Calculated properties

compound	space group	theory	result
ZrRuCoSi2	I-4m2	SevenNet-0 (machine-learned potential)	G<sub>VRH</sub> 49.21 GPa; polycrystalline Young's modulus (Hill) 135.2 GPa; elastic stiffness c11 221.6 GPa; elastic stiffness c12 137.3 GPa; elastic stiffness c13 156.8 GPa; elastic stiffness c33 291.0 GPa
tetragonal HgLi<sub>2</sub>SiTe<sub>4</sub>	I-42m	PET-OMat-S (machine-learned potential)	G<sub>VRH</sub> 12.14 GPa; polycrystalline Young's modulus (Hill) 31.40 GPa; elastic stiffness c11 39.50 GPa; elastic stiffness c12 23.20 GPa; elastic stiffness c13 17.67 GPa; elastic stiffness c33 33.61 GPa
tetragonal LaMgNO	P4/mmm	DFT-PBEsol	G<sub>VRH</sub> 71.19 GPa; polycrystalline Young's modulus (Hill) 179.8 GPa; elastic stiffness c11 187.0 GPa; elastic stiffness c12 70.59 GPa; elastic stiffness c13 88.48 GPa; elastic stiffness c33 300.4 GPa
hexagonal Al<sub>3</sub>Au<sub>2</sub>Ba	P6/mmm	PET-OMAD-S (machine-learned potential)	G<sub>VRH</sub> 35.87 GPa; polycrystalline Young's modulus (Hill) 92.87 GPa; elastic stiffness c11 109.8 GPa; elastic stiffness c12 37.28 GPa; elastic stiffness c13 64.43 GPa; elastic stiffness c33 150.6 GPa
rhombohedral Be<sub>3</sub>S<sub>2</sub>Se<sub>2</sub>Zn	R3m	PET-OMAD-S (machine-learned potential)	G<sub>VRH</sub> 47.04 GPa; polycrystalline Young's modulus (Hill) 117.6 GPa; elastic stiffness c11 142.5 GPa; elastic stiffness c12 45.80 GPa; elastic stiffness c13 39.09 GPa; elastic stiffness c33 174.8 GPa
CaY2Te3	P-3m1	SevenNet-l3i5 (machine-learned potential)	G<sub>VRH</sub> 16.88 GPa; polycrystalline Young's modulus (Hill) 44.96 GPa; elastic stiffness c11 65.38 GPa; elastic stiffness c12 28.12 GPa; elastic stiffness c13 38.92 GPa; elastic stiffness c33 57.64 GPa
tetragonal ordered Mg<sub>0.5</sub>Zn<sub>0.5</sub>RhN	P4/mmm	PET-OMAD-S (machine-learned potential)	G<sub>VRH</sub> 81.62 GPa; polycrystalline Young's modulus (Hill) 212.4 GPa; elastic stiffness c11 238.2 GPa; elastic stiffness c12 99.12 GPa; elastic stiffness c13 97.20 GPa; elastic stiffness c33 691.2 GPa
trigonal Li<sub>3</sub>P<sub>2</sub>Y	P-3m1	DFT-PBEsol	G<sub>VRH</sub> 56.36 GPa; polycrystalline Young's modulus (Hill) 131.4 GPa; elastic stiffness c11 150.0 GPa; elastic stiffness c12 27.19 GPa; elastic stiffness c13 24.36 GPa; elastic stiffness c33 138.9 GPa
tetragonal InN<sub>6</sub>Sc<sub>2</sub>Y<sub>3</sub>	P4/mmm	PET-MAD-S 1.6 (machine-learned potential)	G<sub>VRH</sub> 121.5 GPa; polycrystalline Young's modulus (Hill) 291.7 GPa; elastic stiffness c11 334.6 GPa; elastic stiffness c12 74.56 GPa; elastic stiffness c13 83.66 GPa; elastic stiffness c33 307.9 GPa
tetragonal AgIn<sub>4</sub>Ni	P4/mmm	PET-OMat-S (machine-learned potential)	G<sub>VRH</sub> 25.52 GPa; polycrystalline Young's modulus (Hill) 65.96 GPa; elastic stiffness c11 90.25 GPa; elastic stiffness c12 36.53 GPa; elastic stiffness c13 37.78 GPa; elastic stiffness c33 73.85 GPa
monoclinic RuTaW<sub>2</sub>	C2/m	SevenNet-l3i5 (machine-learned potential)	G<sub>VRH</sub> 71.32 GPa; polycrystalline Young's modulus (Hill) 196.9 GPa; Poisson's ratio (Hill) 0.381; v<sub>L</sub> (polycrystal) 4.699 km/s; S-wave velocity of the polycrystalline material 2.063 km/s; θ<sub>D</sub>^el 274.7 K
monoclinic In<sub>2</sub>SSe<sub>2</sub>	Cc	PET-OMAD-S+D3(BJ) (machine-learned potential)	G<sub>VRH</sub> 15.76 GPa; polycrystalline Young's modulus (Hill) 40.55 GPa; Poisson's ratio (Hill) 0.286; v<sub>L</sub> (polycrystal) 3.142 km/s; S-wave velocity of the polycrystalline material 1.720 km/s; θ<sub>D</sub>^el 192.3 K